Simulation summary

PBEsol run on Rb4HCl3 [P4/mmm], F substituting for Cl (site 1 of 2), 1 in 12 finished: substitution energy E_sub = -1.10 eV
PBE run on Al4As3GaSb2 [R3m], (11-20) surface plane, 8.4 Å film finished: nearest-neighbor distance averaged over all atoms = 2.510 Å, geometric slab thickness excluding atomic radii = 7.329 Å, minimum interatomic distance = 2.451 Å
PET-OMat-S (machine-learned potential) run on AlB2Ga2P5 [R3m], (11-20) surface plane, 5.4 Å film (remark: doubtful: the cells may differ in a second way, such as a distortion that only some of them made, so their differences needn't come from the stated change) finished: surface energy σ = 0.65 J m⁻²
r2SCAN run on SrPd2Ge2 [I4/mmm], (100) surface, 6.5 Å film finished: DOS within ~0.2 eV of EF = 0.497 states/eV per atom
optB88-vdW run on C3NbTa2 [P-3m1], neutral interstitial N atom (N_i), 24-atom cell finished: DOS within ~0.4 eV of EF = 0.316 states/eV per atom
PBE+D3(BJ) run on Ga5InS2Se4 [Cm], 2D sheet, 2 layers (remark: doubtful) finished: ionization potential (IP) = 5.58 eV
r2SCAN run on AlAs3Ga2 [P21], neutral Ga vacancy (V_Ga) (site 1 of 2), 24-atom cell, from the pure elements (remark: doubtful) finished: formation energy = 3.72 eV
PBE run on GeSi3TaTi [C2] finished: enthalpy of mixing ΔH_mix from the C2 end members Ti2GeSi3 and Ta2GeSi3 = -15.13 meV atom⁻¹
PBE run on Hf3O8W [Cmmm], (010) surface plane, 10.4 Å film finished: nearest-neighbor distance averaged over all atoms = 2.013 Å, geometric slab thickness excluding atomic radii = 9.432 Å, minimum interatomic distance = 1.836 Å
PBEsol run on CrCsF6KRb [F-43m] (remark: doubtful: the cell and its end members may not have kept one structure) finished: enthalpy of mixing ΔH_mix from the Fm-3m end members Cs2KCrF6 and Rb2KCrF6 = 1.353 meV atom⁻¹
revPBE run on AuNi2TiZn2 [P4mm] finished: ΔEf = -0.31 eV per atom
PBEsol run on AlCHf3 [Cmcm] finished: bulk modulus B = 149 GPa
PBE run on ordered Sn0.25Ge0.75 [P-4m2] finished: DOS within ~0.4 eV of EF = 0.086 states/eV per atom, enthalpy of mixing ΔH_mix with respect to pure Fd-3m germanium and Fd-3m tin = 41.84 meV atom⁻¹
r2SCAN run on As3GaIn2 [P3m1], (11-20) surface plane, 6.3 Å film finished: ionization potential (IP) = 5.16 eV
LDA run on ordered Ga0.75Al0.25As [P3m1], (11-20) surface plane, 6.0 Å film finished: ionization potential (IP) = 5.49 eV
r2SCAN run on As3Ga7Sb4 [Cm], substitutional Ge impurity at the Ga site (Ge_Ga) (site 7 of 7), 7.14% Ge finished: unit-cell parameter a = 18.25 Å, b-axis lattice constant = 4.236 Å, c = 10.30 Å, average distance from the dopant site to its 4 nearest neighbors = 2.587 Å, change in cell volume per atom = 1.107 %